First-principles data

| compound | symmetry | case | method | remark | result | measured |
|---|---|---|---|---|---|---|
| Hf1 Sn1 Te4 | Cmc2₁ | Bi-for-Te substitution (Bi_Te) (site 4 of 4), 1 in every 24 substituted | rVV10 | - | calculated occupied-unoccupied gap 0.000 eV | - |
| Fe3 Ga1 Si2 | P6/mmm | - | DFT (PBEsol) | - | magnetization M 0.68 μB per atom | - |
| Mo1 Si4 Ti1 W2 | Pmm2 | - | rev-vdW-DF2 | - | D(E) averaged from about 0.4 eV below to about 0.4 eV above E_F 0.510 states/eV per atom | - |
| Mn1 Zr4 | I4/m | (101) face, slab thickness = 8.9 Å | DFT (PBEsol) | - | surface energy γ 2.06 J/m² | - |
| Au1 Ga1 Zn4 | P4/mmm | (110) face, slab thickness = 7.3 Å | r2SCAN meta-GGA | - | surface energy γ 0.48 J/m² | - |
| Y6PAs5 | C2/m | neutral As vacancy (site 2 of 3), 36-atom cell | r²SCAN+D3(BJ)-ATM | - | D(E) averaged from about 0.4 eV below to about 0.4 eV above E_F 0.177 states/eV per atom | - |
| AgAlTe2 | I-42d | Pt substituting for Ag, 1 in 8 | HISS | doubtful | calculated max. energy gap near E_F 1.386 eV | undoped AgAlTe2 (chalcopyrite, I-42d): band gap = 2.27 eV (300 K) |
| Ta2WCN2 | P1 | S substituting for N (site 2 of 2), 1 in 12 | r²SCAN+rVV10 | - | D(E) averaged from about 0.4 eV below to about 0.4 eV above E_F 0.192 states/eV per atom | - |
| Mo1 Ta8 | I4/mmm | neutral H interstitial (Hᵢ), 27-atom cell, μ_i = μ_i(pure element) | PET-OMAD-S (machine-learned potential) | - | formation enthalpy -0.55 eV | - |
| GaAl2N2As | P3m1 | neutral N-on-As antisite (site 2 of 2), 48-atom cell | HSE06 hybrid DFT | - | D(E) averaged from about 0.4 eV below to about 0.4 eV above E_F 0.054 states/eV per atom | - |
| Br2 H1 Tl1 | I4/mcm | - | SevenNet-0 (machine-learned potential) | - | lowest q = 0 optical phonon frequency ν_opt (minus sign if imaginary) -743.9 cm-1 | - |
| Na1 Rb1 S1 | P4/nmm | (100) face, slab thickness = 9.3 Å | DFT (PBEsol) | - | electron affinity χ 1.59 eV | - |
| Ag3 Au4 Sn2 | C2/m | (001) face, slab thickness = 17.1 Å | HSE06 hybrid DFT | - | calculated E_gap 0.00 eV | - |
| Cs2BaCd2O4 | C2/m | (010) surface, 5.9 Å film | SCAN+rVV10 | - | IP 3.75 eV | - |
| CaZn4Si3 | P4/mmm | - | DFT (PBEsol) | - | D(E) averaged from about 0.4 eV below to about 0.4 eV above E_F 0.213 states/eV per atom; G_H 29.05 GPa; VRH-averaged elastic modulus E 77.74 GPa; second-order elastic constant C11 105.0 GPa; second-order elastic constant C12 61.10 GPa; second-order elastic constant C13 68.10 GPa | - |
| Co1 Cu2 | Fm3̄m | - | DFT (PBEsol) | - | magnetization M 0.54 μB per atom | - |
| Al2 Ga6 N5 P3 | Pm | C-for-P substitution (C_P) (site 1 of 3), 1 in every 6 substituted | r²SCAN+rVV10 | doubtful | net spin magnetic moment per cell 0.112 Bohr magnetons; max. atomic spin moment m_s 0.070 Bohr magnetons | - |
| Au1 Mg4 Sn1 | R3̄m | neutral O interstitial (Oᵢ), 24-atom host supercell | r2SCAN meta-GGA | - | D(E) averaged from about 0.4 eV below to about 0.4 eV above E_F 0.364 states/eV per atom | - |
| Co1 Fe2 Ni1 | Pmmm | - | DFT (PBEsol) | - | magnetization M 1.76 μB per atom | - |
| C5 Ti2 V1 Zr2 | R3̄m | B-for-C substitution (B_C) (next to 3 Ti and 3 Zr), 1 in every 20 substituted | SOGGA | - | ΔE_sub 1.00 eV | - |
| Ge4 O12 Ti1 Zr1 | C2 | neutral Li interstitial (Liᵢ), 36-atom host supercell | vdW-DF | - | calculated max. energy gap near E_F 3.493 eV; calculated occupied-unoccupied gap 0.050 eV | - |
| KLiCrO4 | I-4 | (100) surface, 8.3 Å film | DFT (PBEsol) | - | electron affinity χ 3.99 eV | - |
| Ta5Mo | Cmmm | (010) surface, 6.9 Å film | HISS | - | calculated E_gap 0.00 eV | - |
| S7 Se1 Ta1 W3 | Pm | P-for-S substitution (P_S) (site 5 of 7), 1 in every 28 substituted | r²SCAN+D3(BJ) | - | ΔE_sub 2.11 eV | - |
| Y5RuCu4 | - | (110) film, about 7 Å thick, with Pd for the outermost Cu | r2SCAN meta-GGA | - | D(E) averaged from about 0.2 eV below to about 0.2 eV above E_F 0.683 states/eV per atom | - |
| Ga4 Ir3 Pt1 | P4/mmm | - | MACE-MPA-0 (machine-learned potential) | - | G_H 47.66 GPa; VRH-averaged elastic modulus E 133.8 GPa; second-order elastic constant C11 349.7 GPa; second-order elastic constant C12 130.4 GPa; second-order elastic constant C13 212.0 GPa; second-order elastic constant C33 292.5 GPa | - |
| L12 Pt₃Sn | - | Pd-for-Sn substitution (Pd_Sn), 1 in every 8 substituted | r2SCAN meta-GGA | - | ΔE_sub 1.82 eV | - |
| Ru4PdSi5 | P4/mmm | - | HSE06 hybrid DFT | doubtful: it includes the strain energy of another functional's geometry | enthalpy of formation -0.71 eV per atom | - |
| Cu1 Ni1 Si1 Sr1 | P6̄m2 | (112̄0) face, slab thickness = 4.0 Å | DFT (PBEsol) | - | surface energy γ 1.26 J/m² | - |
| KMgAuSe2 | P2/c | neutral Mg vacancy, 30-atom cell, from the pure elements | DFT (PBEsol) | - | formation enthalpy 3.66 eV | - |
| Ba4 Mg5 Y1 | P4/mmm | - | r2SCAN meta-GGA | - | D(E) averaged from about 0.2 eV below to about 0.2 eV above E_F 0.801 states/eV per atom | - |
| NaBTiO4 | I-4 | In substituting for B, 1 in 5 | DFT (PBEsol) | - | ΔE_sub 3.45 eV | - |